Computed values

P₂PdRb₂(1 0 0) surface (Cmcm, No. 63), thickness t = 13.0 Å; HSE06 (remark: doubtful: it includes the strain energy of another functional's geometry); E_surf: 0.33 J/m^2